Rh2PtCuAl8 (space group C222), neutral Cu-on-Pt antisite, 48-atom cell, from the pure elements by TM (remark: doubtful: it includes the strain energy of another functional's geometry) -> formation energy 1.39 eV
rhombohedral Y₈PtSe₃S₄ (space group R-3m, rhombohedral), neutral vacant Y site (next to 3 S and 3 Se), 64-atom supercell, referenced to the pure elements by r2SCAN meta-GGA (remark: doubtful) -> formation energy 1.19 eV
hexagonal Pd-Cu compound PdCu₃ (space group P6₃/mmc, hexagonal), neutral vacant Cu site, 24-atom host supercell, Pd-rich regime by rev-vdW-DF2 (remark: doubtful: it includes the strain energy of another functional's geometry) -> formation energy 0.99 eV
orthorhombic Ti-Ta-Pt-Al compound TiTaPt₂Al₄ (space group Pmm2, orthorhombic), neutral C interstitial defect, 32-atom supercell, referenced to the pure elements by DFT (PBEsol) -> formation energy 0.48 eV
triclinic CuZn₂WO₆ (copper zinc tungsten oxide) (space group P1, triclinic), neutral vacant O site (site 1 of 6), 30-atom supercell, referenced to the pure elements by DFT (PBEsol) -> formation energy 3.13 eV
orthorhombic SnGe₁₃ (tin germanide) (space group Imm2, orthorhombic), neutral vacant Ge site (site 1 of 7), 28-atom host supercell, Ge-rich regime by PET-OMAD-S (machine-learned potential) -> formation energy 1.53 eV
tetragonal Ca-Mg-Y compound CaMg₆Y (space group P4/mmm, tetragonal), neutral Y antisite on the Ca site, 32-atom supercell, referenced to the pure elements by r2SCAN meta-GGA -> formation energy -0.20 eV
orthorhombic W₃MoGeSi₇ (space group Imm2, orthorhombic), neutral Ge antisite on the Si site (site 2 of 5), 36-atom supercell, referenced to the pure elements by DFT (PBEsol) -> formation energy 0.72 eV
BeCdSn2As4 (space group I-42m), neutral Sn vacancy, 32-atom cell, from the pure elements by r2SCAN meta-GGA -> formation energy 3.98 eV
monoclinic SrSe₂ (strontium selenide) (space group C2/c, monoclinic), neutral vacant Sr site, 24-atom host supercell, Se-rich regime by DFT (PBEsol) -> formation energy 1.77 eV
monoclinic GaAl₄PSb₄ (space group Cm, monoclinic), neutral vacant Al site (next to 1 P and 3 Sb), 30-atom supercell, referenced to the pure elements by SevenNet-l3i5 (machine-learned potential) -> formation energy 1.80 eV
monoclinic Hf-Cu-Ga compound Hf₃Cu₆Ga₅ (space group C2/m, monoclinic), neutral vacant Ga site (8-fold site), 28-atom supercell, referenced to the pure elements by DFT (PBEsol) -> formation energy 2.37 eV
tetragonal Pt-Ag-In compound Pt₆AgIn (space group P4/mmm, tetragonal), neutral vacant In site, 32-atom supercell, referenced to the pure elements by r2SCAN+SOC -> formation energy 2.52 eV
trigonal Ni-Cu compound Ni₇Cu₂ (space group P-31m, trigonal), neutral vacant Cu site, 27-atom host supercell, Ni-rich regime by SevenNet-l3i5 (machine-learned potential) -> formation energy 1.29 eV
IrSn4 (space group C2/m), neutral Sn vacancy, 30-atom cell, Ir-rich by DFT (PBEsol) -> formation energy 1.21 eV
tetragonal Mg-Rh-Zn-Ga compound MgRh₄ZnGa₂ (space group P4/mmm, tetragonal), neutral vacant Ga site (site 2 of 2), 32-atom supercell, referenced to the pure elements by rev-vdW-DF2 (remark: doubtful: it includes the strain energy of another functional's geometry) -> formation energy 3.99 eV
Y5Sc3As8 (space group R-3m), neutral Y vacancy (site 2 of 3), 32-atom cell, from the pure elements by MS1 (remark: doubtful: it includes the strain energy of another functional's geometry) -> formation energy 6.53 eV
rhombohedral Ga₆PAs₅ (space group R3, rhombohedral), neutral P antisite on the As site (site 1 of 3), 24-atom supercell, referenced to the pure elements by DFT (PBEsol) -> formation energy -0.14 eV
orthorhombic Ca-Cu-Zn compound Ca₄Cu₃Zn (space group Pmm2, orthorhombic), neutral C interstitial defect, 32-atom supercell, referenced to the pure elements by DFT (PBEsol) -> formation energy 1.52 eV
monoclinic TiPtS₃Se (space group Cm, monoclinic), neutral vacant S site (site 2 of 3), 36-atom supercell, referenced to the pure elements by rVV10 -> formation energy 1.68 eV
In7GaP7Sb (space group Cm), neutral P interstitial, 32-atom cell, from the pure elements by r2SCAN meta-GGA -> formation energy 2.53 eV
rhombohedral Y₈SbAs₃Te₄ (space group R-3m, rhombohedral), neutral Sb antisite on the Y site (next to 3 As and 3 Te), 32-atom supercell, referenced to the pure elements by r2SCAN meta-GGA -> formation energy 3.82 eV
La4CoSnBi (space group P21/m), neutral Sn vacancy, 28-atom cell, from the pure elements by MACE-MPA-0 (machine-learned potential) -> formation energy 2.68 eV
monoclinic Zr₅S₈ (zirconium sulfide) (space group C2/m, monoclinic), neutral vacant Zr site (site 3 of 3), 26-atom host supercell, Zr-rich regime by PET-MAD-S 1.6 (machine-learned potential) -> formation energy 3.28 eV